Computed values

Calculations on one Y interstitial in porous carbon-doped oxide (SiCOH) with a methyl-to-Si ratio of 2/3 (charge: +1, configurational average over supercells) with r²SCAN (remark: the glass is a bond-switching model) yield a Bader charge of yttrium (Y) at the beginning of the diffusion hop of 2.28 e, a total magnetic moment in the initial state of migration of 0.0 μ_B, a closest-atom distance from Y at the starting site for migration of 2.04 angstrom and a glass strain energy at the initial minimum of the migration path of 10.27 eV.
With r²SCAN, we obtain for yttrium diffusion by exchange with a vacancy in hexagonal NbSi2 in P6_222, No. 180 (Nb-site substitutional–vacancy pair, vacancy also on the Nb site) a Bader atomic charge of yttrium in the transition-state configuration of 1.38 e, a magnetic moment of Y at the transition state of 0 μ_B, a transition-state relaxation volume of 16.5 Å^3, a nearest yttrium-silicon distance at the transition state of 2.69 angstrom and a nearest yttrium-niobium distance at the transition state of 3.21 angstrom.
With r²SCAN, we obtain for an yttrium-for-silicon substitution (Y(Si)) in hexagonal Ti3SiC2 in P6_3/mmc, No. 194 a q_Bader(Y) of 0.74 e, a μ(Y) of 0 μ_B, a relaxation volume of 10.1 Å^3, a minimum Y-Ti distance of 2.80 angstrom, a minimum Y-Si distance of 3.04 angstrom and a minimum Y-C distance of 3.64 angstrom.
Calculations on Al on Hf's site next to Y on Hf's site in monoclinic HfO2 in P21/c (charge -2, atom: Y with 7 O at 2.16 to 2.42 Å, part of the defect) with r²SCAN yield an Y Bader charge q (ground state) of 2.23 e.